Simulation summary

Compound & Space group & Case & Theory & Remark & Pair interaction energy (negative = attractive) [eV] \\
\hline
Sc$_4$ZnPt$_7$ & P1, triclinic & dopants close together & DFT-r2SCAN & doubtful & 0.466 \\
H4Mn2P2SO9 & P1 & far pair & CHGNet 0.3.0 (machine-learned potential) & not the ground state & 0.059 \\
ReSi$_5$N$_8$ & P1, triclinic & dopants close together & DFT (LDA) & doubtful: it includes the strain energy of another functional's geometry & -1.913 \\
Pt5Se7STe2 & P-1 & far pair & HSE06+D3(BJ) & doubtful: it includes the strain energy of another functional's geometry & -0.011 \\
Zr$_6$V$_5$BiC$_2$ & R3m, rhombohedral & widely separated impurity pair & PET-OMAD-S (machine-learned potential) & - & 0.250 \\
Ta11TiAl3C9 & Cm & close pair & PET-OMAD-S (machine-learned potential) & - & 0.316 \\
BaSr$_5$TiO$_8$ & P1, triclinic & dopants close together & WC & doubtful: it includes the strain energy of another functional's geometry & -0.112 \\
Zr7TiCo4 & Imma & far pair & DFT-HSE06 & doubtful: it includes the strain energy of another functional's geometry & 0.043 \\
Ti$_7$PtC$_5$ & Cm, monoclinic & widely separated impurity pair & HSE03 & doubtful: it includes the strain energy of another functional's geometry & 1.042 \\
AgPd$_{11}$Cu$_4$B$_2$ & Pm, monoclinic & widely separated impurity pair & PET-MAD-S 1.6 (machine-learned potential) & doubtful: the cells may differ in a second way, such as a distortion that only some of them made, so their differences needn't come from the stated change & 0.021 \\
Ga$_4$B$_4$P$_5$TeSb$_2$ & P1, triclinic & dopants close together & DFT-HSE06 & doubtful: it includes the strain energy of another functional's geometry & 0.167 \\
La$_4$Pt$_2$Pd$_6$Al$_7$Ni & Amm2, orthorhombic & middle pair & PET-MAD-S 1.6 (machine-learned potential) & - & -0.014 \\
Cd$_9$Se$_3$Te$_5$S & P31m, trigonal & middle pair & OFR2 & doubtful: it includes the strain energy of another functional's geometry & -0.016 \\
Mo$_6$S$_7$Br & P1, triclinic & dopants close together & MACE-MPA-0 (machine-learned potential) & - & 0.264 \\
Nb8CuRh7 & Fmmm & close pair & DFT-HSE06 & doubtful: it includes the strain energy of another functional's geometry & 0.040 \\
WSi$_5$C$_5$N & P1, triclinic & widely separated impurity pair & DFT-HSE06 & doubtful: it includes the strain energy of another functional's geometry & -0.129 \\